Computed values

formula; symmetry; case; functional; DOS within ~0.4 eV of EF [states/eV per atom]
As4Cu4Sr3; P-3m1; substitutional Ba impurity at the Sr site (site 2 of 2), 1 in every 9 substituted; r2SCAN meta-GGA; 0.365